When Mg-doped monoclinic HfO2 (P21/c) with Mg on 9.38% of cation sites and charge-compensating vacancies on 4.69% of O sites (fully relaxed, single Hf29Mg3O61 SQS) is calculated with HSE06 on r²SCAN+rVV10 geometries (remark: not checked against measurements), the highest occupied state relative to that of the ferroelectric Pca2_1 phase (anion alignment) is -0.15 eV and the conduction band minimum relative to that of the polar Pca21 phase (aligned at the anions) is -0.06 eV.
We ran rev-vdW-DF2 on the TS geometry for migration of atomic hydrogen into Cu(111) (adsorbed hydrogen at 9.9 atoms per nm² (5 per cell), only the most loosely bound atom going subsurface, between its most favorable sites on the surface and at most 2.15 Å below it) (remark: the saddle leads to a state with another adatom moved) and found that its Δr_max of the host atoms (due to all H in the cell) is 0.29 angstrom and its host-lattice strain energy per cell due to all H atoms is 0.40 eV.
We ran r²SCAN+rVV10 on a C atom (in C4H12N, which has no bond to the surface; bonded to 2 H, N and C; one of 2 alike) of reacted HNEt2 (turned into C4H12N (with H from the slab, with no bond to the surface)) on OH-terminated amorphous SiO2 (4.1 OH nm⁻²) (at a coverage of 0.69/nm²) (remark: one small patch, and a learned potential made the glass; the surface is metastable, as it has a lower form; other products may be lower) and found that its C–H bond length is 1.09 angstrom, its C–N bond length is 1.49 angstrom, its internuclear distance of the carbon-carbon bond is 1.51 angstrom and its height h above the top non-H atom of the adsorbate-free slab is -0.6 angstrom.
When an ordered monolayer of the carboxylic acid C9H18O2 (R-COOH → RCOO* + ½ H2, R = octyl) on bare Co(0001) substrate is calculated with rev-vdW-DF2 (remark: this kind of calculation missed its lab check), the packing density with the lowest energy per molecule among 3.81, 4.76 and 5.44 is 4.76 molecules/nm².
When the gas-phase reaction InH2(NEt2) → InH2 + NEt2 is calculated with a collision-limit estimate on ωB97M(2)//PBE0-D3(BJ) (remark: not checked against measurements), the upper bound on log10(k∞/s⁻¹) at 200 °C is -11.5, the upper bound on log10(k∞/s⁻¹) at 300 °C is -6.3 and the upper bound on log10(k∞/s⁻¹) at 400 °C is -2.7.
We ran r²SCAN (VASP) on interstitial He at the double Shockley stacking fault (6,2) on (0001) in silicon carbide (space group P63mc) (4H, Zhdanov sequence towards the Si face, q = 0) and found that its QTAIM charge q(He) on the minimum-energy site in or adjoining the fault is -0.1 e, its closest helium–silicon contact at the energetically preferred site in or adjoining the fault is 1.943 angstrom, its net atomic charge of He from Bader analysis, far from the fault is -0.1 e, its smallest helium–silicon separation well away from the fault is 2.010 angstrom and its relaxation volume Ω_rel in the bulk-like region distant from the fault is 3.4 Å^3.
We ran PBEsol + Boltzmann transport with a constant mean free path on ZrCd (space group P4/nmm) (structure optimized with r2SCAN) (remark: not checked against measurements) and found that its relative resistivity change in a transverse magnetic field (orbital effect, averaged over three axes, B times mean free path of 100 T nm) is 1.2 %, its relative resistivity change in a transverse magnetic field (orbital effect, averaged over three axes, B times mean free path of 1000 T nm) is 46 %, its longitudinal orbital MR (three-axis average, field × mean free path = 100 T nm) is 0.66 % and its longitudinal orbital MR (three-axis average, field × mean free path = 1000 T nm) is 20 %.
We ran optB88-vdW//rev-vdW-DF2 on the reaction Ta(CH3O)3(NH2)* → Ta(CH3O)3* + NH2* on N-terminated ε-TaN(10-11) (remark: this method puts whole depositions too far uphill) and found that its surface reaction energy ΔE, each adsorbate in its own cell is -0.27 eV.
We ran transition-state theory on r²SCAN+rVV10 on the etch step CH3Cl(g) → CH3 (on 1 O) + Cl (on 1 Mg) (CH3Cl breaking its C-Cl bond) on pristine MgO(100) (1.41 nm² slab model) (remark: not checked against measurements) and found that its log10 of the reaction rate per free site in s⁻¹ from the gas phase at 1 Torr and 25 °C is -20.8, its log10 of the reaction rate per free site in s⁻¹ from the gas phase at 1 Torr and 250 °C is -10.6, its log10 of the reaction rate per free site in s⁻¹ from the gas phase at 1 Torr and 600 °C is -5.1, its log10 of the rate constant in s⁻¹ for reaction from the adsorbed state at 25 °C is -16.8, its log10 of the rate constant in s⁻¹ for reaction from the adsorbed state at 250 °C is -4.3 and its log10 of the rate constant in s⁻¹ for reaction from the adsorbed state at 600 °C is 2.4.
When the reaction [C4H9S]* + MoO2Cl2 → Cl* + [C4H9S]MoO2Cl at a full inhibitor layer of butanethiol (bound by BuSH + OH* → C4H9S* + H2O; 5.2 per nm²) on amorphous InGaZnO4 surface with an OH density of 6.9 nm⁻² (1.16 nm² supercell, gas pressure 10 Pa) is calculated with transition-state theory on r²SCAN+rVV10 (remark: not checked against measurements; one patch of a glass that a learned potential made; the slab has a lower form; with estimated vibrations), the Arrhenius activation energy for product desorption into the gas phase at 400 °C is 0.73 eV, the log10 of the attempt frequency for desorption of the volatile product in s⁻¹ at 400 °C is 18.6 and the common logarithm of k_des in s⁻¹ for the volatile product at 400 °C is 13.1.
We ran r²SCAN+rVV10//rev-vdW-DF2 on CHCOH adsorbed on Ir(211) (remark: the same calculation in rev-vdW-DF2 missed its lab check) and found that its adsorption energy E_ads (negative = bound) is -4.55 eV and its formation energy (gas-phase references: CH4, H2O, H2) is 1.44 eV.
We ran harmonic transition-state theory on r²SCAN+rVV10//rev-vdW-DF2 on the reaction Rh(MeCp)* + O* → Rh* + cyclo[C(CH3)(O)CHCHCHCH]* on Rh(111) (remark: the same calculation in rev-vdW-DF2 missed its lab check on barriers; the saddle is only one stage's, and another may be higher; a much lower path may exist; DFT didn't follow the whole path; the slab's lower magnetic state isn't used) and found that its log10 of the forward reaction rate per site in s⁻¹ at unit coverages and 200 °C is -9.8, its log10 of the forward reaction rate per site in s⁻¹ at unit coverages and 300 °C is -5.9, its log10 of the forward reaction rate per site in s⁻¹ at unit coverages and 400 °C is -3.2 and its base-10 logarithm of the per-site reverse rate constant in s⁻¹ at 300 °C and unit coverages is 5.4.
We ran harmonic transition-state theory on optB88-vdW//rev-vdW-DF2 on *CH2C(CH2)CHO → *CH2C(CH2)CO + *H over Ru(10-11) (remark: the same calculation in rev-vdW-DF2 missed its lab check on barriers) and found that its log₁₀ of the forward rate constant k_f (s⁻¹) at 200 °C is 8.3, its log₁₀ of the forward rate constant k_f (s⁻¹) at 300 °C is 9.2, its log₁₀ of the forward rate constant k_f (s⁻¹) at 400 °C is 9.8 and its base-10 logarithm of the per-site reverse rate constant in s⁻¹ at 300 °C and unit coverages is 7.4.
When gaseous RhCp(CO)(py) (name: carbonyl(cyclopentadienyl)(pyridine)rhodium) is calculated with ωB97M-V//ωB97X-D3(BJ), the weight of Rh-centered 4d orbitals in the vertical-ionization hole orbital is 49 %, the weight of C-centered 2p orbitals in the vertical-ionization hole orbital is 44 %, the weight of O-centered 2p orbitals in the vertical-ionization hole orbital is 4 % and the hole-orbital RMS radius (vertical ionisation) is 1.9 angstrom.
When the acid ionization reaction C6H7O7⁻(aq) ⇌ H⁺(aq) + C6H6O7²⁻(aq) (ligand, in any protonation state: citrate) is calculated with r²SCAN-D4/SMD//B3LYP-D4 with no outer waters and a literature proton hydration energy (remark: the same calculation in ωB97M-V/SMD missed its lab check; the method's mean absolute error on like measurements is 3.4 log units), the pKa (25 °C) is 2.9.
We ran HSE06 on the point defect Ni_Si in sinoite (disilicon dinitride oxide) and found that its shortest Ni–O separation, defect charge -2 is 1.87 angstrom and its displacement of Ni from the lattice site in charge state -2 is 0.20 angstrom.
We ran scalar-relativistic r²SCAN on an isolated pair of neutral Ge and Tc atoms (lowest electronic state found, classical scattering by the repulsive part of the potential, by centre-of-mass energy) (remark: not checked against measurements) and found that its transport cross section at 100 eV is 4.34 Å², its transport cross section at 300 eV is 2.72 Å², its transport cross section at 1000 eV is 1.47 Å² and its transport cross section at 3000 eV is 0.797 Å².
When fluorine interstitial (F_i) in a-In-Ga-Zn-O with In:Ga:Zn = 1:1:2 (site of a threefold-coordinated fluoride anion at charge -1, F bound to Zn at 2.10 Å and In at 2.20 and 2.44 Å, E_F at the bottom of the conduction band, with respect to ½F2) is calculated with DD-PBE0 (remark: a learned potential made the glass; not checked against measurements; one site in one model), the formation energy in charge state -1 is -3.84 eV.
We ran ωB97M-V//r²SCAN+rVV10 with a CCSD(T) cluster correction on the etch step (*Si)2(*SiH)SiH + NH3(g) → (*Si)2SiH(NH2) + *SiH2 (NH3 breaking the Si-Si dimer bond) on dimer-reconstructed Si(100)-(2×1) surface with each dimer atom capped by one H (A = 1.18 nm² per surface cell) (remark: not checked against measurements) and found that its reactant adsorption energy before reaction (negative means binding) is -0.24 eV and its reaction energy ΔE_r from the isolated reactants to the product is -0.39 eV.
We ran ωB97M-V//ωB97X-D3(BJ) on the gas-phase dissociation In(dmae)⁺ → In + dmae⁺ (rearranged) (dmae: 2-dimethylaminoethoxo) (remark: not checked against measurements) and found that its D(0 K) is 1.03 eV.
We ran PBEsol ΔSCF on HSE06 geometries on a Si atom (bonded to 1 O at 1.64 Å and 3 Si at 2.35 to 2.39 Å; 0.6 Å into the Si from the Si/SiO2 interface at the channel's upper face) in a stack of Al-doped HfO2/SiO2 on Si(001) (remark: atoms' shifts narrowly missed their lab check; one small model of the interface; the frozen core made Si's shifts 12% too large in test molecules) and found that its Si 2p XPS peak shift towards higher binding energy from the average position inside the elemental silicon is 0.86 eV, its initial-state (IS) term of the Si 2p core-level shift (CLS) with the mean line inside the Si taken as zero is 0.54 eV and its final-state contribution to the Si 2p core-level shift relative to the mean line inside the silicon is 0.32 eV.
When the Cu-S pair (Cu on Al's site and S off-centre on a vacant Al site) in aluminum (space group Fm-3m) (108-site cell, d_pair = 4.34 Å, site-to-site distance 3.99 Å, no host neighbors in common, CN(S–Al) = 3) is calculated with r2SCAN, the closest S-Al contact is 2.39 angstrom and the distance of the sulfur atom from its nominal lattice position is 0.67 angstrom.
We ran transition-state theory on optB88-vdW//r²SCAN+rVV10 on the reaction O-H* + AlMe3 → O-AlMe2* + CH4 (AlMe3 = trimethylaluminium) at a full inhibitor layer of acetic acid (bound by AcOH + OH* → C2H3O2* + H2O; 5.4 per nm²), less one molecule per cell, on amorphous Al2O3 surface with an OH density of 7.2 nm⁻² (1.11 nm² supercell, gas pressure 10 Pa) (remark: not checked against measurements; an unconfirmed saddle; one patch of a glass that a learned potential made; the reference layer relaxed to a lower form; the slab has a lower form; with estimated vibrations) and found that its log10 of the net rate per site in s⁻¹ at 150 °C, ignoring competing reactions is 1.3, its log10 of the net rate per site in s⁻¹ at 250 °C, ignoring competing reactions is 2.8 and its log10 of the net rate per site in s⁻¹ at 350 °C, ignoring competing reactions is 2.1.
When the point defect Cl_C in cubic diamond (carbon) (charge -1, spin 1, about C2v symmetry, nucleus: Cl with 4 C at 1.73 to 2.08 Å, part of the defect, 2.08 Å from the atom with the most spin) is calculated with HSE06 (remark: the isotropic part lacks core polarization; in a test radical the isotropic part was over 25% off the all-electron value), the ³⁵Cl principal hyperfine coupling constant of smallest magnitude is 225 MHz, the chlorine-35 hyperfine interaction principal value of second-largest magnitude is 272 MHz and the largest-magnitude principal value of the ³⁵Cl hyperfine tensor is 284 MHz.